First-principles data

compound	symmetry	case	functional	remark	result
MgTa2S4	Imm2	-	r²SCAN	-	optical permittivity ε_opt 11.2; vibrational part of the static dielectric constant 2.88; refr. index 3.34; birefringence 1.068; sub-bandgap reflectance 0.291; αe 23.7 Å³ per formula unit
Lu7YO12	I212121	-	r²SCAN	-	static εr 13
CaGe(BO₃)₂	No. 148	hole carriers	HSE06 + spin-orbit coupling	-	Seebeck coefficient S at T = 600 K and doping concentration 1e+18 cm⁻³ 867 uV/K; Seebeck coefficient S at T = 600 K and doping concentration 1e+19 cm⁻³ 669 uV/K; Seebeck coefficient S at T = 600 K and doping concentration 1e+20 cm⁻³ 471 uV/K; Seebeck coefficient S at T = 600 K and doping concentration 1e+21 cm⁻³ 274 uV/K
Zn₂CoWO₆	No. 146	at 300 K	r2SCAN+U	-	3rd-order/2nd-order force ratio in percent for thermal displacements with classical statistics 16; percentage contribution of four-phonon processes to the scattering of heat-carrying phonons 16; percentage contribution of tunneling to thermal conductivity 22
Lu₄Hf₃O₁₂	No. 2	-	r²SCAN	-	energy above the hull (EAH) 0.0 meV/atom; energy of cohesion 7.56 eV/atom; ρ 9.88 g/cc; ΔHf (incl. SOC) -3.849 eV/atom
La₃YS₆	No. 148	-	r2SCAN+rVV10	-	rms vibrational amplitude of lanthanum along a single axis at T = 298 K 0.099 angstrom; rms vibrational amplitude of yttrium along a single axis at T = 298 K 0.098 angstrom; rms vibrational amplitude of sulfur along a single axis at T = 298 K 0.110 angstrom
ordered AuSe₀.₅S₀.₅	No. 8	at 300 K	r2SCAN+rVV10	-	phonon frequency at which cumulative κ_lat reaches 50% of the total 42 cm⁻¹; phonon frequency at which cumulative κ_lat reaches 90% of the total 99 cm⁻¹
MgMn3Te4	P-4m2	-	r2SCAN+rVV10	-	lattice vibrational free energy at 50 K 24 meV/atom; lattice vibrational free energy at 100 K 17 meV/atom; lattice vibrational free energy at 200 K -10 meV/atom; lattice vibrational free energy at 298 K -48 meV/atom; lattice vibrational free energy at 600 K -208 meV/atom; lattice vibrational free energy at 1000 K -479 meV/atom
Ba₂MgGa₂P₄	No. 12	hole carriers	r2SCAN + spin-orbit coupling	The undoped crystal's own electrons and holes change the coefficient by 10 μV/K or more up to 10¹⁹ per cm³ at 600 K and up to 10²⁰ at 900 K, and the second set's often at heavier doping and lower temperature too. Those values, of which some even have their sign reversed, hang on the gap, and on giving electrons and holes the same relaxation time. r2SCAN usually makes a gap too narrow. HSE06 gives these bands a gap of 0.91 eV	Seebeck coefficient S at T = 600 K and doping concentration 1e+18 cm⁻³ 189 uV/K; Seebeck coefficient S at T = 600 K and doping concentration 1e+19 cm⁻³ 473 uV/K; Seebeck coefficient S at T = 600 K and doping concentration 1e+20 cm⁻³ 292 uV/K; Seebeck coefficient S at T = 600 K and doping concentration 1e+21 cm⁻³ 106 uV/K
ordered TiGe₀.₂₅Si₀.₇₅	No. 11	at 300 K	r²SCAN	-	3rd-order/2nd-order force ratio in percent for thermal displacements with classical statistics 13; percentage contribution of four-phonon processes to the scattering of heat-carrying phonons 2; percentage contribution of tunneling to thermal conductivity 1
YAlTiO₅	No. 55	at 300 K	r²SCAN	-	median phonon mean free path for heat conduction 40 nm; median group velocity vg of the heat carriers 4.1 km s⁻¹; median τph (heat carriers) 8.4 ps
La2BiO2	I4/mmm	-	r²SCAN	-	% change in a per 1% change in cell volume 0.28; Δc/c (%) per 1% ΔV/V 0.45